Calculated properties

| Crystal | Space group | System | Functional | Result |
|---|---|---|---|---|
| Nb$_{3}$Bi$_{4}$LiO$_{14}$ | C2/c | - | r2SCAN+rVV10 | bulk modulus B 115 GPa |
| chalcopyrite LiGaTe2 | I-42d | (110) surface | r2SCAN+rVV10 | specific surface energy 0.43 J/m² |
| NbScSi (210) | Pnma | - | r2SCAN meta-GGA | E$_{vac}$ − E$_{F}$ 4.18 eV |
| RuCoNdSi$_{2}$ | I-4m2 | - | r2SCAN meta-GGA | electron-phonon resistivity at 300 K along the direction of highest conductivity 8.65 μΩ-cm |
| Li4SrCa2Si2N6 | C2/m | - | r2SCAN meta-GGA | shear modulus 73 GPa; modulus of elasticity 179 GPa |
| Cu2HgIn2S5 | Cm | - | HSE06 hybrid DFT | calculated E$_{gap}$ 0.80 eV |
| MoSr$_{3}$O$_{6}$ | Cmc2$_{1}$ | - | r2SCAN meta-GGA | k²_max (thickness-shear mode) 3.6 % |
| ordered Al$_{2}$CSe$_{0.5}$S$_{0.5}$ | I-4 | - | r2SCAN meta-GGA | cell volume per atom 15.8 Å³/atom |